[PBE] orthorhombic NiGe [Pnma], (100) surface, 8.1 Å film: electronic DOS in a window of about ±0.2 eV centered on the Fermi energy = 0.567 states/eV per atom